crystal; symmetry; system; method; remark; result
α-Al₂O₃; -; chlorine-hydrogen pair (Cl_{O}–Hᵢ), charge 0, atom: Cl with 4 Al at 2.14 to 2.38 Å and 7 O at 2.64 to 2.76 Å, part of the defect; r²SCAN; -; net Bader charge on Cl in the ground state -0.91 e
MeOH adsorbed on bare bixbyite In2O3(111); -; coverage 0.56 per nm², intact; HSE06-D3//r2SCAN+rVV10; -; binding energy to the surface (negative if bound) -1.05 eV
aqueous cleavage of the Ge-O bond of Ge(OH)3-OSi(OH)3 (a cluster model of SiGe's oxide) by H2O2 (keeping its O-O bond); -; 3 further explicit waters, etchant at 1 mol/L, associative path; LC-ωPBE-D3(BJ)/SMD//B3LYP-D4; this method missed its lab check; ΔGPC relative to isolated reactants (T = 25 °C) 44.0 kJ mol⁻¹
Si0.5Ge0.5(100)-(2×1), with one F on each dimer atom; -; "etch step (*Si)SiF3 + *Ge-F → *Si + *Ge + SiF4(g) (SiF4 leaving, with a neighbour's F; once the site has reacted with 2 F2), at a site where one Si atom starts bonded to F at 1.56, F at 1.59, F at 1.60, Si at 2.34 Å, 1.22 nm² cell"; HSE06-D3(BJ)//r2SCAN+rVV10; "not checked against measurements; one random arrangement of the alloy"; "ΔEr to the separated products at the best site found 0.01 eV; ΔEr for forming the adsorbed products, before they desorb -0.28 eV"
aqueous cleavage of the Si-H bond of Si(SiH3)3-H (a cluster model of silicon) by HF with acetic acid; -; 3 further explicit waters, etchant at 1 mol/L, its parts already together, direct path with no adduct; ωB97M-V/SMD//B3LYP-D4; this method missed its lab check; "electronic energy of the entrance-channel complex relative to the separated-reactant asymptote -29.8 kJ mol⁻¹; electronic energy of the transition state relative to the separated reactants (Si-F forms, Si-H breaks and 5 H transfers) 42.6 kJ/mol; electronic energy ΔE of the product complex referenced to the free reactants -60.6 kJ mol⁻¹"
gas-phase EI fragmentation MoF₃Cl₂ + e⁻ → [MoF₃Cl]⁺ + Cl + 2e⁻; -; -; ωB97M-V//ωB97X-D3(BJ); not checked against measurements; reaction threshold energy from thermochemistry at 0 K 11.73 eV
atomic fluorine on the bare TiN(100) surface; -; coverage 0.86 per nm²; rev-vdW-DF2; the same calculation in r2SCAN+rVV10 missed its lab check; "binding energy to the surface (negative if bound) -5.53 eV; adsorption energy referenced to half a gas-phase F₂ molecule -4.35 eV"
β-Si₃N₄; -; tin atom occupying a silicon lattice site (SnSi), charge -1, spin 1/2, about Cs symmetry, nucleus: N with 3 Si at 1.74 to 1.77 Å, 3.03 Å from the atom with the most spin; HSE06; this charge is never the stable one; "isotropic ¹⁴N hfcc 3.65 MHz; dipolar hyperfine coupling T of ¹⁴N (A∥ = A_iso + 2T) 1.16 MHz; ¹⁴N NQCC -2.48 MHz; EFG asymmetry parameter η 0.25; site spin magnetisation (Voronoi-cell integration) 0.046 electrons; s contribution to the site's PAW-sphere spin magnetisation 0.001 electrons"
beta-Ga₂O₃; C2/m, #12; molybdenum atom occupying a gallium lattice site (MoGa), in its lowest form at each charge; HSE06; not checked against measurements; "relaxation volume (charge state +2, electron reservoir at the VBM) 4.2 Å3; relaxation volume in charge state +2 with the Fermi level at the conduction band minimum 19.1 Å3"
gaseous Cu(thd)2; -; thd: 2,2,6,6-tetramethyl-3,5-heptanedionato; PBE0-D3(BJ); -; "electric dipole moment 0.01 D; ε_HOMO -6.34 eV; calculated HOMO/LUMO gap, ΔEH-L 4.81 eV; E_ZPVE 1485.2 kJ mol⁻¹; S° at T = 298 K 818 J/(mol K); wavenumber of the strongest IR-active mode in the harmonic approximation 1631 1/cm"
amorphous HfO₂ with 6.7 OH per 100 Å² of surface; -; "reaction O-H* + HfCl4 → O-HfCl3* + HCl at a full inhibitor layer of ethanol (bound by EtOH + OH* → C2H5O* + H2O; 5.9 per nm²), less one molecule per cell,, 1.19 nm² cell, gas at 10 Pa"; transition-state theory on optB88-vdW//r2SCAN+rVV10; "not checked against measurements; one patch of a glass that a learned potential made; with estimated vibrations"; "log10 of the net rate per site in s⁻¹ at 150 °C, ignoring competing reactions -5.1; log10 of the net rate per site in s⁻¹ at 250 °C, ignoring competing reactions -4.4; log10 of the net rate per site in s⁻¹ at 350 °C, ignoring competing reactions -3.8"
bare Ru(0001); -; "reaction Si(nPr)Cl3 → SiC3H7Cl* + Cl* + Cl* (in which further bonds part too; Si(nPr)Cl3 = trichloro(propyl)silane), 1.01 nm² cell"; optB88-vdW//r2SCAN+rVV10; "not checked against measurements; other bonds change too"; reaction energy with the products still adsorbed and the surface annealed, referenced to the separated reactants -3.47 eV
gaseous TaO(NH2); -; name: amidooxotantalum; ωB97X-D3(BJ); -; "Ta–O distance 1.697 angstrom; Ta–N distance 1.941 angstrom; N-Ta-O bond angle 106 °"
GaN; -; iron in an interstitial position (Feᵢ); r²SCAN; a lower state may be missing; "unpaired-electron count n_unp at a net charge of +3 5; unpaired-electron count n_unp at a net charge of +2 4; unpaired-electron count n_unp at a net charge of +1 3; unpaired-electron count n_unp at a net charge of 0 2; Fe site-projected magnetic moment inside the PAW augmentation sphere, defect charge +3 3.59 μB; Fe site-projected magnetic moment inside the PAW augmentation sphere, defect charge +2 3.16 μB"
single Ir adatom on α-cristobalite SiO2(101) with 4.9 single silanols per nm²; -; unreacted with the surface; HSE06+D3(BJ)//r2SCAN+rVV10; "the same calculation in r2SCAN+rVV10 missed its lab check; may include a change of the surface itself; rests on an intact structure that is metastable against reacting with the surface"; Eb = E_slab + E_atom − E_slab+atom 1.09 eV
isolated neutral Li–Au atom pair; -; lowest electronic state found, relative to the separate atoms; scalar-relativistic Hartree-Fock; not checked against measurements; "two-body interaction energy at 1.5 Å separation 3.535 eV; two-body interaction energy at 1.6 Å separation 1.933 eV; two-body interaction energy at 1.8 Å separation 0.039 eV"
gaseous Ge(NCO)4; -; name: tetrakis(isocyanato)germane; ωB97X-D3(BJ); -; "center-to-ligand Ge-N separation 1.799 angstrom; N-Ge-N bond angle (min.) 109 °; largest ∠N–Ge–N 110 °"
Σ61 (954)[-111] symmetric tilt grain boundary in bcc Ta; -; -; r²SCAN; may depend on the cell's size; r_max of interstitial sites (site centre to nearest nucleus) 2.03 angstrom
Ca₅Pt₃; I4/mcm, #140; r2SCAN structure; HSE06; -; mean Fermi velocity vF 5.79 ×10⁵ m/s
organosilicate glass (SiCOH) with CH2 as a quarter of its bridges (modelled as Si32C16O48H32); -; reaction Si-O + HBr → Si-Br + H-O of one molecule with one Si-O bond, at one 1.62 Å bond picked as typical, with the attacked Si bonded to 4 O, and the leaving O to 2 Si at an angle of 144° to the bond; PBE0-D3(BJ) on r2SCAN+rVV10 geometries; the glass is a bond-switching model; "calculated Γ-point band gap of the cell before the molecule is introduced 7.01 eV; calculated Γ-point band gap of the supercell in the pre-reaction complex 6.94 eV"
Rh; Fm-3m, #225; one chlorine atom captured by a single vacancy, Cl next to 12 Rh; r²SCAN; -; "minimum Cl-Rh distance 2.47 angstrom; Cl–vacancy distance (vacancy on the nearest ideal Rh site) 0.43 angstrom"
Al(CH₃)₃F* → Al(CH₃)₃* + F* on Mo(111); -; -; harmonic transition-state theory on r2SCAN+rVV10//rev-vdW-DF2; "the same calculation in rev-vdW-DF2 missed its lab check on barriers; the saddle is mainly another motion than the bond's breaking"; "log₁₀ of the forward rate constant kf (s⁻¹) at 200 °C 10.6; log₁₀ of the forward rate constant kf (s⁻¹) at 300 °C 10.9; log₁₀ of the forward rate constant kf (s⁻¹) at 400 °C 11.1; log10 kb (s⁻¹ per site, unit coverages) at 300 °C 0.2"
4H-SiC; P63mc; Fe on Si's site, 4H polytype, charge +2, spin 1, on the hexagonal site of Si, about C3v symmetry, nucleus: Si with 4 C at 1.87 to 1.93 Å, 3.11 Å from the atom with the most spin, mean of 3 alike; HSE06; may be spin-contaminated; "site spin magnetisation (Voronoi-cell integration) 0.011 electrons; s contribution to the site's PAW-sphere spin magnetisation 0.002 electrons; p-projected spin magnetization within the atom's PAW sphere 0.007 electrons; d contribution to the site's PAW-sphere spin magnetisation -0.001 electrons"
AlN; -; lead atom occupying an aluminum lattice site (PbAl), charge +1, no free-carrier scattering, 1e20 defects/cm³, 300 K, relaxation-time approximation; r2SCAN + T-matrix and Boltzmann transport; "this method missed its lab check on dopants that give free carriers; the defect's scattering is probably a little low"; "cut-off frequency below which phonon modes account for 50% of the lattice heat conduction 7.2 THz; phonon mean free path (MFP) at which cumulative κ reaches 50% of the total 54 nm"